## Cs$_{2}$AuF (R$\bar{3}$m)
r2SCAN results
average electron effective mass: 0.45 m0

## L21 MnRu$_{2}$Sb
HSE06 results
cell volume per atom: 14.9 Å³/atom

## In$_{3}$GaAlSb$_{5}$ (Cm)
PBEsol results
bulk modulus B: 46 GPa

## BaHfBi$_{2}$ (R$\bar{3}$m), (0001)-plane biaxial strain: -2%
HSE06 results
N(E) within ~0.2 eV of E$_{F}$: 0.178 states/eV per atom
average band velocity magnitude at E$_{F}$: 6.390 10⁵ m/s
strain energy: 6.517 meV per atom
avg. in-plane stress (+ = tension): -1.558 GPa

## GdSeF (P4/nmm), lattice parameters set to GdSF values
B3LYP results
calculated band gap: 1.70 eV

## Al$_{4}$AsSb$_{3}$ (P$\bar{4}$m2), -1% uniaxial deformation along [100]
LDA results
calculated direct band gap: 0.853 eV

## Sc2CF2 (P-3m1)
r2SCAN+SOC results
cell volume per atom: 12.6 Å³/atom

## Cd$_{3}$Be$_{3}$S$_{5}$Te (P3m1)
PBEsol results
calculated band gap: 0.00 eV

## CsRb$_{2}$Cl$_{3}$ (P$\bar{3}$m1)
HSE06+BSE results
binding energy of the lowest Q = 0 exciton: 1.117 eV
lowest bright exciton energy: 5.051 eV
index of refraction n at a wavelength of 589 nm accounting for electron-hole attraction: 1.702

## Sr$_{4}$TeSe$_{3}$ (R$\bar{3}$m)
HSE06 results
calculated band gap: 2.55 eV

## CsGeO$_{6}$I (P312)
PBE0+SOC results
bulk modulus B: 60 GPa

## Hf$_{3}$Ru$_{2}$Ni (P4/mmm)
SevenNet-l3i5 (machine-learned potential) results
formation energy from the elements: -0.69 eV atom⁻¹

## CuHfN$_{2}$ (P3m1)
SevenNet-0 (machine-learned potential) results
formation energy from the elements: -0.71 eV atom⁻¹

## ZrMoS$_{4}$ (R3m)
HSE06+D3(BJ) results
calculated band gap: 0.00 eV

## NiIn$_{2}$ (I4/mcm), lattice parameters set to IrIn$_{2}$ values
r2SCAN results
wavenumber of the lowest-lying optical phonon at the Brillouin zone centre (negative if imaginary): 14.87 cm-1

## NiSe$_{2}$ (P$\bar{3}$m1)
HSEsol results
calculated band gap: 0.00 eV